First-principles data

According to r²SCAN, In3 Ru2 Sc3 [#189] has a Sc 3d orbital occupancy per atom of 1.8, a normalized first moment of the occupied Sc 3d projected density of states about EF of -1.82 eV, a Ru 4d orbital occupancy per atom of 7.6, a normalized first moment of the occupied Ru 4d projected density of states about EF of -1.80 eV, an In 5s orbital occupancy per atom of 1.2 and a normalized first moment of the occupied In 5s projected density of states about EF of -5.84 eV. According to r²SCAN, Ag1 Rh2 Y5 [#140] has a free-carrier plasma frequency of 2.13 eV, a root mean square (RMS) electron velocity on the Fermi surface of 2.65 ×10⁵ m/s, a bulk resistivity × electron mean free path of 30.7 ×10⁻¹⁶ Ω m², a minimum plasma frequency of 2.08 eV, a highest plasma frequency ωp in any direction of 2.15 eV and a resistivity × MFP along the best axis of 30.2 ×10⁻¹⁶ Ω m². At the r²SCAN+U level, Ba2 Co1 O6 Ta1 [#139] shows an O 2p orbital occupancy per atom of 5.1 and an occupied O 2p band centre relative to the VBM of -1.97 eV. According to r²SCAN, F1 O1 Ru1 [#14] has a mean imaginary dielectric constant ε₂ due to interband transitions at wavelengths of 800 to 2500 nm of 18. According to r²SCAN, Mg6 Ni1 Rh2 [#136] has an E_f of -0.3 eV/atom. According to r²SCAN, In5 Mg6 [#65] has a NN Mg–In separation of 3.01 angstrom. At the r²SCAN+rVV10 level, K1 Mn1 Sb1 [#129] shows a Mn spin moment magnitude (with SOC) of 4.24 μB. According to r²SCAN+rVV10, Cs1 I3 Na2 [#71] has an E_f of -1.5 eV/atom. At the r²SCAN+U level, B1 Co1 O3 [#2] shows an elastic constant C45 of 12.8 GPa, an elastic constant C46 of -14.2 GPa and an elastic constant C56 of -12.7 GPa. At the r²SCAN level, Ca2 Ir1 Zn3 [#166] (remark: metallic, and in good metals electrons carry most of the heat) shows a B/G ratio of 2.27, a longitudinal sound velocity vL of 4.34 km s⁻¹, a sound velocity vT (shear mode) of 2.29 km s⁻¹, a mean acoustic wave velocity of 2.56 km s⁻¹, a Debye temperature of 288 K and a minimum lattice thermal conductivity κ_min of 0.71 W/(m·K). According to r²SCAN, B12 Ca1 Y1 [#225] has a DOS at EF of 0.069 per eV per atom. At the r²SCAN level, Ba2CdTeO6 [R-3] shows a Ba 5p orbital occupancy per atom of 5.9, an occupied Ba 5p band centre relative to the VBM of -10.43 eV, a Cd 4d orbital occupancy per atom of 9.9, an occupied Cd 4d band centre relative to the VBM of -6.38 eV, a Te 5s orbital occupancy per atom of 0.7 and an occupied Te 5s band centre relative to the VBM of -9.01 eV.